According to harmonic transition-state theory on RPBE//rev-vdW-DF2, the reaction CpH* → (Cp)* + H* on Al/Rh-terminated RhAl(110) has a 200 °C forward rate constant, log10(k/s⁻¹) of 4.1, a 300 °C forward rate constant, log10(k/s⁻¹) of 5.8, a 400 °C forward rate constant, log10(k/s⁻¹) of 6.9, a log10 of the site-normalized backward rate constant in s⁻¹ at unit coverages, 300 °C of 4.2 and a common logarithm of the reaction probability per molecule striking the surface from the gas at 300 °C of -9.2.

At the PBEsol on r2SCAN+rVV10 geometries level, a shorted capacitor of polar (Pca21) Hf0.5Zr0.5O2 (111) between Ru(0001) electrodes (6 cation planes thick, ordered alloy, hcp Ru strained to fit the film, abrupt single-domain model, polarization counted from cubic fluorite, with Nb in place of all the outermost cations and 1/2 O added for each outermost cation at its top interface) (remark: not checked against measurements) shows a difference in electron barrier height averaged over both contacts (upward minus downward polarisation) of 0.10 eV and an excess energy of the P↑ state over the P↓ state of -0.48 J m-2.

At the r²SCAN level, an O atom (bonded to 1 In and 2 Ga at 1.86 to 2.28 Å) in amorphous InGaZnO4 of low density (4.75 g/cm³) (defect-free, quenched sample 2) (remark: such values missed their lab check; a learned potential made the glass) shows a NQCC C_Q for ¹⁷O of 6.33 MHz and a quadrupolar asymmetry parameter ηQ of 0.10.

According to r2SCAN+rVV10, the reaction O-H* + MoCl5 → O-MoCl4* + HCl at a full inhibitor layer of butylphosphonic acid (bound by BuPO3H2 + OH* → PC4H10O3* + H2O; 3.4 per nm²) on amorphous SiO2 with 4.1 OH/nm² (lateral cell area: 1.45 nm²) (remark: not checked against measurements; one patch of a glass that a learned potential made; the slab has a lower form) has an overall energy change of reaction from isolated reactants to isolated products of 0.61 eV.